Computed values

crystal	symmetry	case	theory	result
GaAgSeS	No. 24	-	PBEsol	highest zone-centre vibration of the computed cell 333.2 cm⁻¹; energy of mixing from AgGaS2 and AgGaSe2 in the I-42d structure 4.932 meV/atom
K2Te	Fm-3m	(111) surface, 9.5 Å film	PBE	electron affinity 1.46 eV
RuIrSi2	-	(110) film, about 15 Å thick, with Ni for the outermost Ru	rev-vdW-DF2	density of states within about 0.2 eV of the Fermi level 0.518 states/eV per atom
nickel monosilicide (NiSi)	No. 59	(100) slab, 7.4 Å film	vdW-DF-C09	density of states within about 0.2 eV of the Fermi level 0.448 states/eV per atom